{"formula": "ZrN", "sg": "P6₃/mmc", "xc": "LDA", "mean density of states in a window of roughly ±0.4 eV centred on EF [states/eV per atom]": 0.274}
{"formula": "TaVO₄", "sg": "I4̄m2", "xc": "PBEsol", "mean density of states in a window of roughly ±0.4 eV centred on EF [states/eV per atom]": 0.469, "spin polarisation of the electronic states near the Fermi level [%]": 90.00, "maximum site-projected spin moment [μ_B]": 1.765}
{"formula": "Cu₄O₂SeS", "sg": "P2", "case": "superlattice period 1 + 1", "xc": "LDA (VWN)", "mean density of states in a window of roughly ±0.4 eV centred on EF [states/eV per atom]": 0.416}
{"formula": "PdPt₃Si₂Ge₂", "sg": "Pm", "case": "superlattice period 1 + 1", "xc": "r2SCAN", "mean density of states in a window of roughly ±0.4 eV centred on EF [states/eV per atom]": 0.247}
{"formula": "Nb₃Ta₃As₂P₄", "sg": "Pmm2", "case": "superlattice period 2 + 2", "xc": "PBEsol", "mean density of states in a window of roughly ±0.4 eV centred on EF [states/eV per atom]": 0.235}
{"formula": "Ga₂NP", "sg": "P3m1", "xc": "r²SCAN+D3(BJ)", "mean density of states in a window of roughly ±0.4 eV centred on EF [states/eV per atom]": 0.057}
{"formula": "TiReS2TeSe", "sg": "P3m1", "case": "1 + 1 superlattice", "xc": "rev-vdW-DF2", "mean density of states in a window of roughly ±0.4 eV centred on EF [states/eV per atom]": 0.773}
{"formula": "WTaSiGe", "sg": "Pmm2", "case": "superlattice period 2 + 2", "xc": "PW91+SOC", "mean density of states in a window of roughly ±0.4 eV centred on EF [states/eV per atom]": 0.443}